First-principles data

According to r²SCAN+rVV10, a top Al atom (originally bonded to 6 F) carrying 1 tfac (the surface has 1 F fewer; tfac = trifluoroacetylacetonate) on (01-12) surface of α-AlF3 at its hexacoordinate site (1.92 nm² cell) has a Bader charge of the Al atom of 2.66 e, a net Bader charge of all ligands of -0.83 e, an outward relaxation of the Al atom of -0.14 angstrom, a shortest Al–surface bond length of 1.79 angstrom and a remaining back-bond count of the Al atom to the surface of 5.